DFT results

Calculations on Ti2BS (P6_3/mmc) (NM calculation) with PBE yield a volume of 13.3 Å³/atom.